Computed values

slab of Si(110) whose top-layer atoms are each capped with one H, etch step (*Si)(*SiH)2Si• + CH3Cl(g) → (*Si)(*SiH)2SiCl + CH3(g) (the dangling bond taking Cl from CH3Cl), in-plane cell area of 1.25 nm² by transition-state theory on HSE06-D3(BJ)//r2SCAN+rVV10 (remark: this method missed its lab check on barriers; semilocal DFT tends to lower or remove radicals' barriers) -> log10 of the rate of crossing the barrier in s⁻¹ (from the gas at 1 Torr, per free site, 25 °C) -0.2, log10 of the rate of crossing the barrier in s⁻¹ (from the gas at 1 Torr, per free site, 250 °C) 1.3, log10 of the rate of crossing the barrier in s⁻¹ (from the gas at 1 Torr, per free site, 600 °C) 2.3, log10 of the rate constant of crossing the barrier in s⁻¹ (from the adsorbed state, 25 °C) 5.9, log10 of the rate constant of crossing the barrier in s⁻¹ (from the adsorbed state, 250 °C) 8.6
first intermediate in the aqueous oxidation of the Si-Si bond of SiF3-SiH2OH (a cluster model of silicon) by H2O2, 3 further explicit waters, etchant at 1 mol/L, multistep oxidation; at this point: adduct by ωB97M-V/SMD//B3LYP-D4 -> Si-Si Wiberg bond order (bond to the leaving group) 0.87, intrinsic atomic orbital charge on the central Si 1.60 e, intrinsic atomic orbital charge on the leaving Si 0.79 e, Si-O Wiberg bond order (new bond) 0.30
a-InGaZnO (In:Ga:Zn = 10:1:1), In atom (bonded to 6 O; 3.96 Å from the defect) at interstitial H (charge -1; as H on metal; nearest metals In at 1.8 Å, Zn at 2.2 Å, In at 2.8 Å, In at 3.2 Å and In at 3.2 Å) by LAK on r2SCAN geometries (remark: such values missed their lab check, which had only other elements; a learned potential made the glass; usually not the lowest form at this charge; includes a lasting rearrangement of the glass) -> quadrupole coupling C_Q of ¹¹⁵In 264 MHz
amorphous gallium zinc oxide with an atomic Ga:Zn ratio of 1:1, O atom (bonded to 1 Ga and 3 Zn; 3.63 Å from the defect) at interstitial H (charge +1; as a hydroxyl; nearest metals Ga at 2.3 Å, Ga at 2.3 Å, Zn at 2.4 Å, Ga at 2.7 Å and Zn at 3.0 Å) by DFT (r2SCAN) (remark: such values missed their lab check; a learned potential made the glass; includes a lasting rearrangement of the glass) -> quadrupole coupling C_Q of ¹⁷O -1.91 MHz, field-gradient asymmetry η 0.07
reaction ZrCp2Cl* → ZrCpCl* + (Cp)* on Si-terminated ZrSi2(021) (axes c < a < b) by rev-vdW-DF2 (remark: DFT didn't follow the whole path) -> Zr-C distance in the transition state (breaking bond) 2.97 Å, magnitude of the transition state's imaginary frequency (rigid slab) 72 cm-1, net Bader charge on the adsorbate in the transition state 0.16 e, zero-point correction to the forward barrier -0.08 eV
amorphous In-Zn oxide (In:Zn = 1:2), Zn atom (bonded to 4 O; 2.51 Å from the defect) at interstitial H (charge +1; as a hydroxyl; nearest metals Zn at 2.4 Å, Zn at 2.5 Å, Zn at 2.5 Å, In at 2.6 Å and Zn at 2.6 Å) by HSE06 on r2SCAN geometries (remark: such values missed their lab check; a learned potential made the glass) -> quadrupole coupling C_Q of ⁶⁷Zn -21.3 MHz
elementary step Al(CH2CHCH2)(C2H5)2* + * → Al(C2H5)2* + CH2CHCH2* on Al-terminated Ni2Al3(10-11) by r2SCAN+rVV10//rev-vdW-DF2 (remark: this method puts whole depositions too far uphill) -> reaction energy (each species adsorbed separately) -0.43 eV
the reaction CH3N(C)CHCHO* → CH3N(C)CHCO* + H* on Co(0001) by optB88-vdW//rev-vdW-DF2 (remark: not checked against measurements) -> reaction energy (each species adsorbed separately) -0.02 eV